{"formula": "H–Si(100)(2×1) with one Si–H bond per dimer atom", "case": "C atom (in C2H6Ga; bonded to 3 H and Ga; one of 2 alike) of the adsorbed product of the step Si-H* + GaMe3 → Si-GaMe2* + CH4, θ = 0.85 nm⁻²", "xc": "r2SCAN+rVV10", "remark": "the product may have lower forms", "r(C-H) [Å]": 1.09, "r(C-Ga) [Å]": 1.96, "height relative to the topmost heavy atom of the surface before adsorption [Å]": 3.6}
{"formula": "(101)-oriented α-cristobalite SiO2 with a single-silanol surface concentration of 4.9 × 10¹⁴ cm⁻²", "case": "C atom (in C10H23MoN3; bonded to 3 H and N) of the adsorbed product of the step O-Mo(NtBu)2(NMe2)* + O → O-Mo(NtBu)2(NMeCH2)* + OH (earlier: Mo(NtBu)2(NMe2)2 binds at O-H and loses NMe2 as HNMe2), θ = 0.61 nm⁻²", "xc": "r2SCAN+rVV10", "remark": "the product may have lower forms", "r(C-H) [Å]": 1.09, "r(C-N) [Å]": 1.47, "height relative to the topmost heavy atom of the surface before adsorption [Å]": 2.6}
{"formula": "TiN(111), with a full layer of O in the places of the next N, and H on one O in three", "case": "C atom (in CH3O3S, which has no bond to the surface; bonded to 3 H and S) of reacted MeSO3H (split into CH3O3S (with no bond to the surface) and H (on O)), coverage 1.08 per nm²", "xc": "r2SCAN+rVV10", "remark": "an idealized termination; other products may be lower", "r(C-H) [Å]": 1.09, "r(C-S) [Å]": 1.76, "height relative to the topmost heavy atom of the surface before adsorption [Å]": 4.5}
{"formula": "bare C54-TiSi2(001)", "case": "C atom (bonded to 3 H and Si; one of 2 alike) of intact adsorbed SiMe2(NMe2)2, coverage 0.64 per nm²", "xc": "r2SCAN+rVV10", "remark": "the thin slab distorts; the surface is metastable, as it has a lower form", "r(C-H) [Å]": 1.09, "r(C-Si) [Å]": 1.86, "height relative to the topmost heavy atom of the surface before adsorption [Å]": 3.6}